ωB97M-V//ωB97X-D3(BJ) run on gas-phase dissociation SiCl2(NMe2)2⁺ → SiCl(NMe2)2⁺ + Cl (remark: not checked against measurements) finished: energy of dissociation at 0 K = 2.62 eV
ωB97M-V//ωB97X-D3(BJ) run on gas-phase dissociation Mo(NtBu)2(OH)⁺ → Mo(NtBu)(OH)⁺ + NtBu (remark: not checked against measurements) finished: energy of dissociation at 0 K = 4.23 eV
ωB97M-V//ωB97X-D3(BJ) run on gas-phase dissociation Htriaz⁻ → (CH3)2CHNNNH⁻ + iPr, parent molecule: 1,3-diisopropyltriazene (remark: not checked against measurements; more diffuse functions might bind the anion more; the ion is at best metastable) finished: energy of dissociation at 0 K = 0.78 eV
ωB97M-V//ωB97X-D3(BJ) run on gas-phase dissociation SiMe2(NEt2)⁺ → SiMe(NEt2) + CH3⁺ (remark: not checked against measurements) finished: energy of dissociation at 0 K = 6.49 eV